DFT results

Compound  Space group  System  Method  Result
Cu₂IrRu₃  P3̄m1, No. 164  -  GGA-PBEsol  mean atomic volume 13.1 Å^3/atom
MoSSe  Pmmn, No. 59  atomically thin sheet, 1 layer thick  HSE06+D3  CBM depth below vacuum 3.86 eV